First-principles data

| formula | method | remark | calculated energy gap of the insulator [eV] |
|---|---|---|---|
| amorphous Al0.8Y0.2O1.29N0.14/4H-SiC heterojunction | dielectric-dependent PBE0 | a learned potential made the glass | 6.094 |